First-principles data

| formula | symmetry | system | functional | remark | result |
|---|---|---|---|---|---|
| 2H-tungsten diselenide | - | -2.25% (0001) biaxial strain | PBE+D3(BJ) | - | strain normal to the (0001) plane 0.903 % |
| Ta2O5 | Cmmm | +0.75% biaxial strain in the (001) plane | r2SCAN meta-GGA | without LO-TO splitting | top optical phonon 826 cm⁻¹ |